Q: What does DFT (LDA) give for GeCo (Pm-3m, no. 221) (spins ferromagnetic)?
A: The net spin moment is 0.39 μ_B/atom.

Q: What does DFT (LDA) give for MnTe (P63/mmc) (at 4 GPa)?
A: The net spin moment is 0.00 μ_B/atom.